First-principles data

Task: estimate the GGA-PBE result for triclinic In₃AlSc₂N₆ in P1, no. 1.
Answer: calculated bandgap energy 1.67 eV